First-principles data

Formula, Space group, Case, Theory, Ionization potential [eV]
(100)-oriented Cd₂HgTe₃ surface, Cmc2₁, t_film = 13.8 Å, rev-vdW-DF2, 5.2